Calculated properties

Calculations on AlAu2 (#62) (r²SCAN geometry, b < a < c setting) with PBEsol + Boltzmann transport with a constant mean free path (remark: the same calculation in r2SCAN missed its lab check) yield an apparent carrier density from the size of the mean Hall coefficient at 295 K of 2.24 ×10²² cm⁻³ and a Hall mobility at 295 K per nm of mean free path of 1.86 cm²/(V s).
With PBEsol + Boltzmann transport with a constant mean free path, we obtain for Ir5La (#191) (structure optimized with r2SCAN) (remark: the same calculation in r2SCAN missed its lab check) an apparent carrier density from the size of the mean Hall coefficient at 295 K of 4.07 ×10²² cm⁻³ and a Hall mobility at 295 K per nm of mean free path of 2.00 cm²/(V s).
Calculations on D024 ZrPd3 (P63/mmc) (r2SCAN structure) with HSE06 + Boltzmann transport with a constant mean free path (remark: the same calculation in r2SCAN missed its lab check) yield an apparent carrier density from the size of the mean Hall coefficient at 295 K of 1.33 ×10²² cm⁻³ and a Hall mobility at 295 K per nm of mean free path of 1.40 cm²/(V s).
With LAK + Boltzmann transport with a constant mean free path, we obtain for L12 Ir3Nb (structure optimized with r2SCAN) (remark: the same calculation in r2SCAN missed its lab check) an apparent carrier density from the size of the mean Hall coefficient at 295 K of 14.0 ×10²² cm⁻³ and a Hall mobility at 295 K per nm of mean free path of 0.330 cm²/(V s).